CsRbAg2Cd2Se4 [P-4m2, #115], m/n superlattice, m = 2, n = 2 / r2SCAN / E_f: -0.83 eV atom⁻¹
BaPdAgSb2 [P4/nmm, #129] / PET-MAD-S 1.6 (machine-learned potential) / E_f: -0.76 eV atom⁻¹
D019 Ti3Sn [P6_3/mmc, #194] / MACE-MPA-0 (machine-learned potential) / E_f: -0.31 eV atom⁻¹
sudovikovite (PtSe2) / r²SCAN+D3(BJ) / E_f: -0.45 eV atom⁻¹